Computed values

When MoOF4 adsorbed on a full inhibitor layer of acetic acid (bound by AcOH → C2H3O2* + ½ H2; 7.4 per nm²) on clean W(110) (1.48 nm² supercell) is calculated with transition-state theory on rev-vdW-DF2//r2SCAN+rVV10 (remark: not checked against measurements; each molecule is taken to wait as the bound ion; the adsorbed precursor is ionized, so this holds only at about one per cell; with estimated vibrations), the Arrhenius activation energy for molecular desorption (400 °C) is 1.09 eV, the log10 of the molecular desorption rate constant in s⁻¹ at 250 °C is 5.4, the log10 of the molecular desorption rate constant in s⁻¹ at 400 °C is 7.8 and the log10 of the molecular desorption rate constant in s⁻¹ at 550 °C is 9.2.

We ran transition-state theory on r2SCAN+rVV10 on bis(cyclopentadienyl)ruthenium adsorbed on a full inhibitor layer of trimethoxy(propyl)silane (bound by Si(nPr)(OMe)3 → SiC5H13O2* + CH3O*; 1.7 per nm²) on bare (100) face of TiN (1.78 nm² supercell) (remark: not checked against measurements; with estimated vibrations) and found that its Arrhenius activation energy for molecular desorption (250 °C) is 0.37 eV, its log10(ν_des / s⁻¹) for desorption of the intact molecule at 250 °C is 16.3, its log10 of the molecular desorption rate constant in s⁻¹ at 150 °C is 11.8 and its log10 of the molecular desorption rate constant in s⁻¹ at 250 °C is 12.7.

When Mo(CO)6 adsorbed on a full inhibitor layer of butyl(dimethylamino)dimethylsilane (bound by SiMe2(nBu)(NMe2) → SiC8H20N* + ½ H2; 2.0 per nm²) on bare Mo(110) (1.54 nm² cell) is calculated with transition-state theory on r2SCAN+rVV10 (remark: not checked against measurements; with estimated vibrations), the Arrhenius activation energy for molecular desorption (250 °C) is 0.42 eV, the log10(ν_des / s⁻¹) for desorption of the intact molecule at 250 °C is 16.4, the log10 of the molecular desorption rate constant in s⁻¹ at 150 °C is 11.4, the log10 of the molecular desorption rate constant in s⁻¹ at 250 °C is 12.4 and the log10 of the molecular desorption rate constant in s⁻¹ at 350 °C is 13.0.

We ran transition-state theory on optB88-vdW//r2SCAN+rVV10 on thiophene adsorbed on amorphous SiO₂ with 4.1 OH/nm² (1.45 nm² supercell) (remark: not checked against measurements; one patch of a glass that a learned potential made; the reference surface relaxed to a lower form; the slab has a lower form) and found that its Arrhenius activation energy for molecular desorption (250 °C) is 0.72 eV, its log10 of the molecular desorption rate constant in s⁻¹ at 150 °C is 7.2, its log10 of the molecular desorption rate constant in s⁻¹ at 250 °C is 8.9, its log10 of the molecular desorption rate constant in s⁻¹ at 350 °C is 10.0 and its log10 of the molecular desorption rate constant in s⁻¹ at 450 °C is 10.8.